Computed values

(11-20) ScCdInO4 surface (space group R3m), 6.8 Å thin film by DFT-LDA => mean distance to the nearest neighbour 2.048 Å, distance between the film's outermost nuclei 5.583 Å, shortest distance between two atoms 1.917 Å
MgGeN2 (space group R3m) by DFT (PBE) (remark: doubtful: the gap is so narrow that the bands may be inverted) => mean electron effective mass 0.12 electron masses
Cs2GeCl6 (space group Fm-3m), (111) surface, 22.8 Å film by DFT-LDA => ionization potential 6.67 eV
In2GaAlO6 (space group R3), neutral hydrogen in an interstitial position (H_i), 40 atoms per supercell, pure elements as reference by DFT (PBEsol) => formation energy 1.17 eV
(100) RbAuS surface (space group Cmcm), 13.2 Å thin film by DFT (PBEsol) => mean distance to the nearest neighbour 2.636 Å, distance between the film's outermost nuclei 9.997 Å, shortest distance between two atoms 2.302 Å
(100) BaFe2S4 surface (space group I4/m), 7.3 Å thin film by r2SCAN+rVV10 (remark: doubtful) => calculated band gap 0.00 eV
(11-20) GeSnSSe surface (space group R3m), 4.0 Å thin film by DFT (PBEsol) => surface energy 0.22 J/m²
AlGa7P7Sb (space group Cm) by SevenNet-0 (machine-learned potential) => longitudinal speed of sound in a polycrystal 5.182 km/s, transverse speed of sound in a polycrystal 2.679 km/s, elastic Debye temperature 320.0 K
Ti4Nb2C3N3 (space group Pm) by DFT (PBEsol) => density of states within about 0.4 eV of the Fermi level 0.333 states/eV per atom
CdZnCl4 (space group C2/m) by PET-OMAD-S+D3(BJ) (machine-learned potential) => volume 21.6 Å³ per atom
HfSn2Se6 (space group C2/m), neutral selenium vacancy (V_Se) (next to 1 Hf and 2 Sn), 27 atoms per supercell, pure elements as reference by PET-MAD-S 1.6 (machine-learned potential) (remark: doubtful: it includes the strain energy of another functional's geometry) => formation energy 1.72 eV
Cd4Mg3HgS4Se4 (space group P3m1) by PET-OMat-S (machine-learned potential) => volume 26.9 Å³ per atom
CSi5 (space group P3m1), neutral Si vacancy (site 1 of 5), 24-atom cell, Si-rich by rev-vdW-DF2 => formation energy 2.40 eV
InGa2Bi3 (space group P3m1), neutral Li interstitial, 24-atom cell by PBE+D3(BJ) => density of states within about 0.4 eV of the Fermi level 0.159 states/eV per atom
Sc3InN4 (space group P4/mmm), (110) surface, 6.8 Å film by DFT (PBE) => electron affinity 2.84 eV
(010) WSiGe surface (space group Pmmn), 4.0 Å thin film by DFT (PBE) => work function 4.58 eV